Calculated properties

clean TiN(100) vs. amorphous Si3N4 (4.3 NH2/nm², 4.3 NH/nm²), initial uptake of bis(acetylacetonato)dicarbonylruthenium with no inhibitor, precursor partial pressure 10 Pa by transition-state theory on optB88-vdW//r2SCAN+rVV10 (no better than guessing on published processes) (remark: r2SCAN+rVV10 missed its lab check on sticking probabilities; first steps on ideal surfaces, not a film's selectivity; one patch of a glass that a learned potential made; the slab has a lower form; this approach missed its lab check on selectivity; uptake on Si3N4 may be too low; uptake on TiN(100) may be too high) => log10 of the uptake rate on TiN(100) over that on Si3N4 at 150 °C 11.7, log10 of the uptake rate on TiN(100) over that on Si3N4 at 250 °C 10.1, log10 of the uptake rate on TiN(100) over that on Si3N4 at 350 °C 9.0